LaCo2Ge [#194] / r²SCAN / d_NN(Co–Ge) 2.41 angstrom / d_NN(La–Co) 2.78 angstrom
Ba4SI4 [#12] / r2SCAN+rVV10 / d_NN(Ba–S) 3.12 angstrom / d_NN(Ba–I) 3.46 angstrom
Ti3Ta2Ge3 [#193] / r²SCAN / d_NN(Ti–Ge) 2.57 angstrom / nearest-neighbour Ta–Ta distance 2.65 angstrom
Ti2AuN [#166] / r²SCAN / d_NN(Ti–N) 2.08 angstrom / d_NN(Ti–Au) 2.84 angstrom
MgPd5Se [P4/mmm] / r²SCAN / d_NN(Pd–Se) 2.54 angstrom / d_NN(Mg–Pd) 2.79 angstrom / nearest-neighbour Pd–Pd distance 2.79 angstrom
C10H28Cl2N2O2S2 [#2] / r2SCAN+rVV10 / d_NN(H–N) 1.03 angstrom / d_NN(C–H) 1.09 angstrom / d_NN(O–S) 1.52 angstrom / d_NN(H–Cl) 2.10 angstrom
Rb3Np2O5F2 [#65] / r2SCAN+U / d_NN(Np–O) 2.10 angstrom / d_NN(Np–F) 2.35 angstrom / d_NN(Rb–F) 2.79 angstrom / d_NN(Rb–O) 3.03 angstrom
Pd5Ag2Au4 [P-1] / r²SCAN / d_NN(Ag–Au) 2.81 angstrom / d_NN(Pd–Au) 2.82 angstrom
BaPtBi3 [#31] / r2SCAN+rVV10 / d_NN(Pt–Bi) 2.70 angstrom / d_NN(Ba–Pt) 3.40 angstrom
ZrTi2Ag [#123] / r²SCAN / d_NN(Ti–Ag) 2.89 angstrom / d_NN(Zr–Ti) 3.01 angstrom
Pd3AuAs8 [#148] / r²SCAN / nearest-neighbour As–As distance 2.43 angstrom / d_NN(Pd–As) 2.51 angstrom / d_NN(Au–As) 2.59 angstrom
ordered FeRh2Ga0.5Al0.5 [#123] / r²SCAN / d_NN(Fe–Rh) 2.59 angstrom / d_NN(Rh–Al) 2.59 angstrom / d_NN(Rh–Ga) 2.59 angstrom
Gd4Al4O11 [#1] / r²SCAN / d_NN(Al–O) 1.89 angstrom / d_NN(Gd–O) 2.29 angstrom
MnCuAu2 [#59] / r²SCAN / d_NN(Mn–Au) 2.71 angstrom / d_NN(Cu–Au) 2.73 angstrom
TiV5Mn4 [P4/mmm] / r²SCAN / d_NN(V–Mn) 2.57 angstrom / d_NN(Ti–V) 2.72 angstrom
Y3GeS2 [#71] / r²SCAN / d_NN(Y–Ge) 2.82 angstrom / d_NN(Y–S) 2.83 angstrom
Sc4GaSiC2 [P-6m2] / r²SCAN / d_NN(Sc–C) 2.27 angstrom / d_NN(Sc–Si) 2.95 angstrom / d_NN(Sc–Ga) 3.08 angstrom
MgHfAs2 [#166] / r²SCAN / d_NN(Hf–As) 2.72 angstrom / d_NN(Mg–As) 2.76 angstrom
In6GaBi4 [#187] / r2SCAN+rVV10 / d_NN(In–Ga) 3.07 angstrom / d_NN(In–Bi) 3.09 angstrom
Ti4V2Mo5 [#2] / r²SCAN / d_NN(V–Mo) 2.58 angstrom / d_NN(Ti–Mo) 2.59 angstrom
Rb3HoAc2Te6 [#12] / r2SCAN+rVV10 / d_NN(Ho–Te) 3.12 angstrom / d_NN(Ac–Te) 3.32 angstrom / d_NN(Rb–Te) 3.61 angstrom
Sn5AsTe4 [I4/mmm] / r2SCAN+rVV10 / d_NN(Sn–As) 2.82 angstrom / d_NN(Sn–Te) 3.10 angstrom
Cu6MgOF11 [#1] / r2SCAN+U / d_NN(Cu–O) 1.81 angstrom / d_NN(Cu–F) 1.88 angstrom / d_NN(Mg–F) 1.91 angstrom
Sr2Pt4Al3Ge [#115] / r²SCAN / d_NN(Pt–Al) 2.52 angstrom / d_NN(Pt–Ge) 2.55 angstrom / d_NN(Sr–Pt) 3.32 angstrom
Ba7CuFe6F34 [#12] / r2SCAN+U / d_NN(Cu–F) 1.85 angstrom / d_NN(Fe–F) 1.91 angstrom / d_NN(Ba–F) 2.59 angstrom
Li3Mg2USe6 [#12] / r²SCAN / d_NN(Mg–Se) 2.75 angstrom / d_NN(U–Se) 2.75 angstrom / d_NN(Li–Se) 2.77 angstrom
Ba2PtBi3 [#69] / r2SCAN+rVV10 / d_NN(Pt–Bi) 2.68 angstrom / d_NN(Ba–Pt) 3.38 angstrom / d_NN(Ba–Bi) 3.53 angstrom
AgAu6Al2 [#38] / r²SCAN / d_NN(Au–Al) 2.53 angstrom / d_NN(Ag–Au) 2.84 angstrom
ordered Sr0.5Ca0.5RuO4 [#164] / r²SCAN / d_NN(Ru–O) 1.75 angstrom / d_NN(Ca–O) 2.32 angstrom / d_NN(Sr–O) 2.60 angstrom
Rb3K3MgBr8 [R-3m] / r2SCAN+rVV10 / d_NN(Mg–Br) 2.73 angstrom / d_NN(K–Br) 3.24 angstrom / d_NN(Rb–Br) 3.36 angstrom
pyrite-type RuSe2 / r²SCAN / nearest-neighbour Se–Se distance 2.48 angstrom / d_NN(Ru–Se) 2.49 angstrom
SeS [C2] / r2SCAN+rVV10 / nearest-neighbour S–S distance 2.13 angstrom / d_NN(Se–S) 2.14 angstrom